{"formula": "rutile GeO2(100) surface", "sg": "P42/mnm", "case": "6.6 Å thick film", "xc": "HSE06@PBE", "theoretical minimum vertical band gap [eV]": 4.146, "experiment": "bulk GeO2 (rutile, P42/mnm): optical gap 5.35 eV (direct-allowed transition)"}
{"formula": "tetragonal SiS2", "sg": "I-42d", "xc": "PBE0@PBE", "theoretical minimum vertical band gap [eV]": 4.798}